Computed values

Within r2SCAN+rVV10, lanthanum yttrium oxide (La3YO) in Pm-3m is found to have a rigidity modulus of 31 GPa and an elastic modulus (E) of 77 GPa.
Within r2SCAN meta-GGA, tin(IV) selenate in P-3 is found to have a rigidity modulus of 24 GPa and an elastic modulus (E) of 55 GPa.
ordered Hf0.8Ti0.2N in C2/m was studied in r2SCAN meta-GGA, where its rigidity modulus equals 166 GPa and its elastic modulus (E) equals 413 GPa.
strontium scandium oxide (Sr2ScO3) in Immm was studied in r2SCAN meta-GGA, where its rigidity modulus equals 73 GPa and its elastic modulus (E) equals 181 GPa.
Within r2SCAN+U, Ca3ScAlSi3O12 in Ia-3 is found to have a rigidity modulus of 93 GPa and an elastic modulus (E) of 233 GPa.
Within r2SCAN+rVV10, Ag2MgSiSe4 in Pmn21 is found to have a rigidity modulus of 14 GPa and an elastic modulus (E) of 37 GPa.
yttrium aluminum oxide (Y6Al3O) in Cmc21 was studied in r2SCAN meta-GGA, where its rigidity modulus equals 29 GPa and its elastic modulus (E) equals 74 GPa.
Within r2SCAN+rVV10, sodium vanadium oxide (Na2VO3) in C2/m is found to have a rigidity modulus of 71 GPa and an elastic modulus (E) of 174 GPa.
Within r2SCAN+rVV10, aluminum tantalate in C2/m is found to have a rigidity modulus of 87 GPa and an elastic modulus (E) of 229 GPa.
Ni47Ge16Si in I4/mmm was studied in r2SCAN meta-GGA, where its rigidity modulus equals 97 GPa and its elastic modulus (E) equals 252 GPa.
erbium copper selenide (ErCu3Se3) in P-31m was studied in r2SCAN meta-GGA, where its rigidity modulus equals 28 GPa and its elastic modulus (E) equals 74 GPa.
TmPt3 intermetallic in Pm-3m was studied in r2SCAN meta-GGA, where its rigidity modulus equals 85 GPa and its elastic modulus (E) equals 223 GPa.
calcium cobalt chromium oxide (Ca24Co5CrO36) in P-3 was studied in r2SCAN+U, where its rigidity modulus equals 70 GPa and its elastic modulus (E) equals 176 GPa.
Ca3Pd4Si4 in Immm was studied in r2SCAN meta-GGA, where its rigidity modulus equals 39 GPa and its elastic modulus (E) equals 103 GPa.
C2SO4F4 in P21/c was studied in r2SCAN+rVV10, where its rigidity modulus equals 5 GPa and its elastic modulus (E) equals 14 GPa.
Sr2Au3Bi in Imm2 was studied in r2SCAN meta-GGA, where its rigidity modulus equals 19 GPa and its elastic modulus (E) equals 50 GPa.